DFT results

orthorhombic SnO (Pmn2<sub>1</sub>), two-dimensional crystal, 2 layers by revTPSS -> ionization potential (IP) 5.23 eV; vs measured: SnO (P4/nmm): ionisation energy 4.65 eV (film, p-type, measured in air, photoelectron spectroscopy in air)
marcasite-type OsP<sub>2</sub>, (010) surface, 5.9 Å film by PBE -> ionization potential (IP) 5.09 eV
Janus PtSSe (P3m1), two-dimensional crystal, 1 layer by PBE+D3(BJ) (remark: doubtful) -> ionization potential (IP) 6.32 eV
GeBiSbTe4 (R3m, No. 160), two-dimensional crystal, 1 ML by optB86b-vdW (remark: doubtful) -> ionization potential (IP) 5.34 eV
β-GaS (P6<sub>3</sub>/mmc), two-dimensional crystal, 4 layers by r2SCAN -> ionization potential (IP) 5.98 eV; vs measured: GaS (P63/mmc): ionisation energy 6.5 eV
monoclinic CsReN<sub>2</sub>F<sub>2</sub> (C2/c), (001) surface, 6.1 Å film by PBE -> ionization potential (IP) 5.38 eV
orthorhombic Si<sub>2</sub>N<sub>2</sub>O (Cmc2<sub>1</sub>), (110) surface, 18.8 Å film by PBE+D4 -> ionization potential (IP) 6.70 eV
monoclinic Sb<sub>4</sub>SSe<sub>2</sub>Te<sub>3</sub> (Cm), two-dimensional crystal, 1 layer by PBE+D3(BJ) (remark: doubtful) -> ionization potential (IP) 5.16 eV
rhombohedral SnGeSeTe (R3m), (11-20) surface, 8.4 Å film by HSE06@PBE -> ionization potential (IP) 4.79 eV
tetragonal ordered Ge<sub>0.5</sub>Si<sub>0.5</sub>O<sub>2</sub> (I4<sub>1</sub>md), (110) surface, 8.6 Å film by HSE06@PBE -> ionization potential (IP) 9.89 eV
B3 AlSb, (110) surface, 19.6 Å film by LAK -> ionization potential (IP) 5.00 eV; vs measured: ionisation energy 5.22 eV (single crystal, (110) face, 2e+17 carriers per cm³, 300 K, p-type, photoemission threshold)
akimotoite (MgSiO<sub>3</sub>), (10-11) surface, 8.0 Å film by PBE0@PBE -> ionization potential (IP) 7.26 eV
beta-Si<sub>3</sub>N<sub>4</sub>, (0001) surface, 7.3 Å film by PBE -> ionization potential (IP) 5.77 eV
GeTe, (11-20)-oriented slab, about 10 Å thick by r2SCAN -> ionization potential (IP) 4.86 eV
rhombohedral Cd<sub>2</sub>AsI (R3m), (11-20) surface, 9.0 Å film by PBE -> ionization potential (IP) 5.14 eV
Si3GeSn2 (Imm2), (010) surface, 8.3 Å film, hydrogen-capped by HSE06@PBE -> ionization potential (IP) 4.73 eV